Computed values

compound	space group	system	method	result
MgTe	Fm-3m	-	r²SCAN	magnetic moment 0.00 μB/atom
Sr$_2$GaSbO$_6$	#87	-	r²SCAN	magnetic moment 0.00 μB/atom
Sc$_2$Ti$_3$O$_9$	#12	-	HSE06	calculated band gap 3.00 eV
La$_2$Ru$_{12}$P$_7$	#174	-	r²SCAN	magnetic moment 0.00 μB/atom
SrAlGeH	P3m1	-	the study of doping limits (r2SCAN, against HSE06's band edges)	p-type pinning energy relative to the VBM 0.55 eV; n-type doping limit (E$_{CBM}$ − E$_F$) -0.21 eV; larger of the doping-limit offsets E$_C$ − E$_{lim}$(n) and E$_{lim}$(p) − E$_V$ 0.55 eV
Mg16In7SbP8N32	Cm	-	r2SCANh	formation energy from the elements -0.83 eV atom⁻¹
Ir$_2$B	#194	isolated As solute atom	r²SCAN	ΔH$_{sol}$(As on Ir site) 2.03 eV; enthalpy of solution of As substituting for Ir at the solubility limit 2.87 eV; volume change per As atom substituting for Ir 3.3 Å^3
BaSnGeO$_5$	#15	-	r²SCAN	formation energy from the elements -2.25 eV atom⁻¹
Lu(SH)S	#36	-	vdW-DF3-opt2	density ρ 4.67 g/cc; energy above the convex hull of competing phases 28 meV atom⁻¹
Ca$_2$AuGa$_5$	#38	-	r²SCAN	density ρ 6.25 g/cc; energy above the convex hull of competing phases 12 meV atom⁻¹; cohesive energy per atom 3.29 eV atom⁻¹; electronic DOS g(E$_F$) 0.31 per eV per atom
Li2CdTiO4	I-42m	-	r²SCAN	formation energy from the elements -2.41 eV atom⁻¹
WSiO$_5$	#9	-	r²SCAN	bulk modulus 67 GPa
AgZn$_2$F$_5$	#63	-	HSE06	calculated minimum direct band gap 3.41 eV
Sc$_5$Zr$_5$Ga$_6$	#38	-	r²SCAN	bulk modulus 96 GPa
argyrodite Ag$_7$PS$_6$	-	-	DD-r2SCANH with spin-orbit coupling	calculated band gap 2.15 eV
Dy$_2$B$_4$O$_9$	#2	-	r²SCAN	formation energy from the elements -3.12 eV atom⁻¹
LuIn7Se20	Cm	(20-1) surface	r2SCAN+rVV10	surface energy per unit area 0.18 J m⁻²
CuV$_2$Te$_4$	#12	-	r2SCAN+rVV10	density ρ 6.89 g/cc; energy above the convex hull of competing phases 63 meV atom⁻¹; cohesive energy per atom 3.81 eV atom⁻¹; electronic DOS g(E$_F$) 0.35 per eV per atom
Sr$_2$Sn	#62	-	GLLB-SC	calculated offset of the lowest direct bandgap above the fundamental bandgap with the GLLB-SC functional 0.00 eV
MgFeIr	#74	-	r²SCAN	minimum anti-site pair energy 0.73 eV
LiAg$_7$Mg$_{16}$Al$_8$Te$_{32}$	#121	-	HSEsol	formation energy from the elements -0.76 eV atom⁻¹
ScIn$_7$V$_8$O$_{32}$	#12	spin polarization neglected	HSE06	density ρ 4.51 g/cc
In4SbP3	Amm2	-	r2SCAN+rVV10	calculated band gap 0.00 eV
Na$_4$TeO$_5$	#2	neutral oxygen vacancy defect, O-rich chemical potentials	r2SCANh	defect formation energy 3.10 eV